First-principles data

Formula	Space group	Method	Resistivity times mean free path along worst axis [×10⁻¹⁶ Ω m²]
Al5CuLaPd	Imm2	r2SCAN	20.7
AgIn2MgTe4	Fmm2	r2SCAN+rVV10	260